{"compound": "ruthenium", "space_group": "P6₃/mmc, hexagonal", "system": "substitutional-interstitial W-C pair (W on the Ru site), 2.07 Å pair in a 96-site cell, 4 host atoms common to both first shells, C–Ru coordination number 5", "method": "PBEsol on rescaled r²SCAN geometries", "remark": "not checked against measurements", "binding energy (positive for attraction) [eV]": 0.135}